[DFT (PBEsol)] rhombohedral Ni2Cu4Al (R3m, rhombohedral): density of states within about 0.2 eV of the Fermi level = 0.649 states/eV per atom, largest spin moment on one atom = 0.274 μB
[DFT (r2SCAN)] rhombohedral LuNi4Ga2Al (R-3m, rhombohedral), (10-10)-plane biaxial strain: +1%, cell clamped out of plane: mean distance to the nearest neighbour = 2.431 Å, shortest distance from Ga to its first shell of neighbours = 2.385 Å, longest distance from Ga to its first shell of neighbours = 3.154 Å
[hybrid DFT (HSE06)] tetragonal BaCaSn2O6 (P4/mmm, tetragonal): theoretical smallest direct gap = 3.132 eV
[DFT (PBEsol)] rhombohedral GaIn3AlN5 (R3m, rhombohedral): shear modulus (Hill average) = 64.53 GPa, Young's modulus (Hill average) = 169.6 GPa, elastic constant C11 = 251.8 GPa, elastic constant C12 = 102.1 GPa, elastic constant C13 = 88.47 GPa, elastic constant C33 = 312.9 GPa
[rev-vdW-DF2] rhombohedral VMn3Te8 (R-3m, rhombohedral): net magnetic moment = 0.83 μB per atom
[SCAN0] rhombohedral AuRhO2 (R-3m, rhombohedral), [1-100], [0001] shear strain component = +5.4%: median energy of the optical transitions = 6.046 eV
[hybrid DFT (HSE06)] monoclinic CaFeOTe (P2_1/m, monoclinic), biaxially strained by -1% in the (001) plane: largest spin moment on one atom = 3.528 μB
[MEAM (force field)] monoclinic Pd7Al3 (C2/m, monoclinic), biaxially strained by -0.8% in the (010) plane: energy relative to the unstrained cell = 1.129 meV/atom, mean in-plane stress, positive in tension = -1.681 GPa
[SevenNet-l3i5 (machine-learned potential)] trigonal NaLiAgF6 (P-31c, trigonal): formation energy = -1.83 eV per atom
[CHGNet 0.3.0+D3(BJ) (machine-learned potential)] C3H3N3S3 (P-1), at 2 GPa (remark: doubtful: it relaxed to a cell whose proportions differ from the given one's by over 8%; without LO-TO splitting): highest zone-center phonon frequency = 2851 cm⁻¹
[DFT-LDA] CrAsSiO (Pmmn), spins up-down-up-down: theoretical band gap = 0.00 eV
[mBJ] tetragonal Be8CoIrAl2 (P-4m2, tetragonal) (remark: doubtful): mean electron effective mass = 0.39 electron masses